Computed values

Task: estimate the DFT (PBEsol) result for SnSiC2 in P-4m2 (on the lattice of GeSiC2).
Answer: conduction-band effective mass 0.28 mₑ